Computed values

| crystal | method | valence-band edge of the film above that of the substrate [eV] | conduction-band edge of the film above that of the substrate [eV] |
|---|---|---|---|
| Fm-3m silver chloride (100)/Fd-3m silicon (100) heterostructure | r2SCAN+rVV10 with HSE06 band edges | -0.477 | 0.766 |
| I4/mmm strontium peroxide (001)/Cmc2_1 disilicon dinitride oxide (110) heterostructure | r2SCAN+rVV10 with HSE06 band edges | -0.630 | -2.58 |
| P2_1 ditellurium pentoxide (100)/Pnma tin sesquisulfide (001) heterostructure | r2SCAN+rVV10 with HSE06 band edges | -2.04 | 0.0680 |
| Pnma SrCaSn (100)/R-3c alumina (01-12) heterostructure | r2SCAN+rVV10 with HSE06 band edges | 5.37 | -2.20 |
| Pnma molybdenum trioxide (100)/F-43m ScNiSb (100) heterostructure | r2SCAN+rVV10 with HSE06 band edges | -2.79 | 0.0513 |
| R-3c aluminum fluoride (0001)/Fdd2 platinum tetrafluoride (100) heterostructure | r2SCAN+rVV10 with HSE06 band edges | -2.34 | 5.10 |
| Fm-3m manganese selenide (100)/P-4m2 CdZnTe2 (100) [zincblende (110)] heterostructure | r2SCAN+rVV10 with HSE06 band edges | 0.241 | 0.909 |
| Fd-3m lutetium stannate (110)/Pm-3m potassium tantalate (110) heterostructure | r2SCAN+rVV10 with HSE06 band edges | -0.591 | 0.431 |